First-principles data

* NH2 on EtCp-precovered Ir(211) (1.6 EtCp/nm²), lateral cell area: 1.82 nm²: optB88-vdW//rev-vdW-DF2 (remark: the same calculation in rev-vdW-DF2 missed its lab check on clean surfaces; the clean surface's cell may differ in width) shift in adsorption energy vs. the clean surface (positive if weaker) 0.18 eV
* AuAl2 (Fm-3m), Li solute, chemical-potential range limited by precipitation of the pure elements or by vacancies forming spontaneously, without other compounds as competing phases: DFT-r2SCAN (remark: this method missed its lab check) equilibrium activation energy for diffusion by the Al vacancy mechanism, relative to its most stable site (Au-rich limit) 2.21 eV, Q (V_Al mechanism, equilibrium, Al-rich, from the most stable site) 2.94 eV
* the aqueous cleavage of the Si-Ge bond of SiH2(GeH3)-GeH3 (a cluster model of SiGe) by F⁻ with NH4⁺, 3 further explicit waters, etchant at 1 mol/L, its parts already together, associative path: ωB97M-V/SMD//B3LYP-D4 (remark: this method missed its lab check; no saddle was found, so a constrained structure stands in for it; in ωB97M-V/SMD it lies below a neighboring minimum, so is no barrier from that side) ΔG of TS2 vs. separated reactants (Si–Ge cleavage, 25 °C) 68.0 kJ mol⁻¹
* ScAl (Pm-3m), vacancy-assisted Cr migration, substitutional on the Al site, paired with V_Al: RPBE on r²SCAN geometries (remark: not checked against measurements) E_b(solute–vacancy), with E_b > 0 for attraction -0.05 eV